[PET-OMAD-S (machine-learned potential)] ordered Ta0.5Nb0.5N (Pmm2): G_VRH = 197.0 GPa, aggregate Young's modulus Y (VRH) = 486.7 GPa
[PBE+D3] ordered BiSbS0.5Se2.5 (Pm) (remark: doubtful: the gap is so narrow that the bands may be inverted): electron effective mass m* = 0.23 m_e
[r2SCAN+SOC] TaTi2Se6 (C2/m): density of states within about 0.2 eV of the Fermi energy = 0.421 states/eV per atom
[r2SCAN] NbTiGe4 (C2), Mg dopant on a Ti site, 1 in 5 (remark: doubtful: it includes the strain energy of another functional's geometry): ΔE_sub = 1.8 eV
[PBE+D3(BJ)] SnAl3 (I4/mmm), neutral Sn vacancy, 32-atom cell: density of states within about 0.4 eV of the Fermi energy = 0.438 states/eV per atom
[HSE06] Sc2O3 (P-3m1), (0001) surface, 16.6 Å film: IP = 8.0 eV
[Stillinger-Weber (force field)] ordered ZnTe0.5Se0.5 (P-4m2): energy relative to the composition-weighted average of ZnTe and ZnSe in their F-43m forms = 16.90 meV per atom
[WC] FeB-type LaSi, (010) surface, 6.0 Å film: work function φ = 2.7 eV
[PET-OMAD-S (machine-learned potential)] fluorite-type Al2Pt, (111) surface, 10.2 Å film: surface formation energy = 1.2 J m⁻²
[PBE] BiLiO3 (R-3c), (11-20) surface, 10.8 Å film: electron affinity (EA) = 7.4 eV
[r2SCAN] NiAl2 (P-3m1), Cd substituting for Al, 12.5% Cd: a-axis lattice constant = 2.801 Å, unit-cell parameter c = 6.158 Å, average bond length at the dopant site (3 nearest neighbors) = 2.649 Å, change in average atomic volume = 4.008 %
[PBEsol] YB6 (Pm-3m), (111) surface, 11.8 Å film (remark: doubtful: it includes the strain energy of another functional's geometry): surface formation energy = 1.6 J m⁻²
[PBEsol] InGaZnO4 (R3m), neutral In-on-Ga antisite, 28-atom cell, from the pure elements: formation enthalpy = 1.4 eV
[PBEsol] hexagonal BaCl2, (10-10) surface, 13.8 Å film: IP = 6.9 eV
[MACE-MPA-0 (machine-learned potential)] ordered ScCdIn0.5Ga0.5C2 (I-42m): highest Γ-point phonon frequency of the simulation cell = 465.6 cm-1
[rSCAN] ordered Mg0.5Zn0.5Se (P-4m2), Fe dopant on a Mg site, 25% Fe: computed HOMO-LUMO gap = 0.727 eV